First-principles data

1. Im-3m W(110) on P63/mmc Tm(0001): r2SCAN+rVV10 work of separation W_sep 3.79 J m⁻², minimum interfacial distance 2.84 Å, work function of W minus that of Tm 1.63 eV